Simulation summary

Cs₃Pb₂Cl₄F₃ in Imm2 / r2SCAN+rVV10 / energy above hull 71 meV/atom / cohesive energy 3.64 eV/atom / density 4.50 g/cm³ / formation energy with spin-orbit coupling -2.218 eV/atom
KCa₂AcTe₄ in P2/m / r2SCAN+rVV10 / volume 36 Å³ per atom
Ca₂AsI in R3̄m / r2SCAN+rVV10 / electron mass (in the ab plane) 0.43 m_e / electron mass (along c) 0.48 m_e
Ba3Sc2Bi4 in C2/m / r2SCAN+rVV10 / elastic constant (C46) 1.4 GPa
RbCe₂Br₇ in Cmmm / r2SCAN+U / electron density of states mass 38 m_e / effective density of conduction states at 300 K 5.8e+21 per cm³ / distance to the next conduction band of its spin 0.00 eV / hole density of states mass 30 m_e / effective density of valence states at 300 K 4.1e+21 per cm³ / distance to the next valence band of its spin 0.00 eV
Nd(OH)2Cl in P21/m / r²SCAN / shear modulus 30.7 GPa / Young's modulus 78.6 GPa / Poisson ratio 0.28 / density 4.65 g/cm³ / hydrostatic bulk modulus 57.2 GPa / universal anisotropy index 1.3
YTi₂Pd₉ in P4/mmm / r²SCAN / width of hyperbolic range 0.00 eV / mean interband ε2 from 800 to 2500 nm 20
C₄H₈CuN₄O₈ in C2/c / r2SCAN+rVV10 / mean Bader basin volume (Cu) 9.6 Å³ / mean Bader basin volume (C) 9.0 Å³ / mean Bader basin volume (O) 15.2 Å³ / mean Bader basin volume (N) 8.9 Å³ / mean Bader basin volume (H) 3.2 Å³
SbO(PO₄) in C2/c / r²SCAN / r2SCAN gap without the coupling 3.70 eV
C₂₅H₂₄AgN₈O₃P in P1 / r2SCAN+SOC / valence spin splitting 2 meV / conduction spin splitting 0.00 meV
Ti₅Pt₂C₃ in R3̄m / r²SCAN / colour CIELAB (L*) 76 / colour CIELAB (a*) 1 / colour CIELAB (b*) 4 / colour CIELAB (C*) 4
orthorhombic gadolinium orthoaluminate / r²SCAN / electrons per atom (filled shells, O 2p) 5.0 / band centre from the valence band top (filled shells, O 2p) -2.09 eV